Simulation summary

Formula; Space group; Theory; Density of states at the Fermi energy [per eV per atom]
orthorhombic Mg8ZnIn2; No. 71; DFT (r2SCAN); 0.31
hexagonal YPd2In; No. 194; DFT (r2SCAN); 0.58
CaCrAs2; R-3m; DFT (r2SCAN); 0.39
La2Pt4Ge3Bi; P-4m2; DFT (r2SCAN); 0.56
monoclinic Sr6Sb2PS; No. 14; r2SCAN+rVV10; 0.23
CaFe2Al; Pmma; DFT (r2SCAN); 0.59
ThCr2Si2-type BaCo2As2; I4/mmm; DFT (r2SCAN); 0.59
orthorhombic Zr3NiPt2ZnAl2; No. 38; DFT (r2SCAN); 0.54